crystal & space group & case & method & result \\
\hline
RbCdP & P-6m2 & same cell size and shape as CsCdP & HSE06 & mean distance to the nearest neighbour 2.998 Å; mean distance from the Rb site to its 12 nearest neighbours 3.870 Å \\
ordered Ge$_{0.25}$Sn$_{0.625}$Si$_{0.125}$ & Cmm2 & +1.5% equibiaxial strain in (001) & HSE06 & calculated band gap 0.0 eV \\